Computed values

amorphous InGaZnO4 of low density (5.24 g/cm³), O atom (bonded to 2 In and 2 Zn; to 2 In and 1 Zn without the defect; 3.51 Å from the defect) at an O vacancy holding one H (charge +1; as H on metal; the missing O was bonded to 1 In, 1 Ga and 1 Zn; nearest metals Ga at 1.5 Å, Zn at 2.4 Å, In at 3.3 Å, Zn at 3.4 Å and Zn at 3.4 Å) by LAK on r2SCAN geometries (remark: such values missed their lab check; a learned potential made the glass) => quadrupole coupling C_Q of ¹⁷O 3.48 MHz
In2O3 with an amorphous structure, O atom (bonded to 3 In; to 4 In without the defect; 3.58 Å from the defect) at an O vacancy holding one H (charge -1; as H on metal; the missing O was bonded to 3 In; nearest metals In at 1.8 Å, In at 1.9 Å, In at 2.2 Å, In at 3.5 Å and In at 3.5 Å) by r²SCAN (remark: such values missed their lab check; a learned potential made the glass; it may ionize in a larger cell; metals trap two of the electrons, and in HSE06 such forms are almost never as stable as charge +1) => quadrupole coupling C_Q of ¹⁷O 3.56 MHz, field-gradient asymmetry η 0.27